Calculated properties

| Crystal | Symmetry | Theory | Remark | ΔE relative to the MoSi₂-type structure [meV per atom] |
|---|---|---|---|---|
| hexagonal tungsten disilicide | P6₂22, no. 180 | LAK | doubtful: it includes the strain energy of another functional's geometry | 74.01 |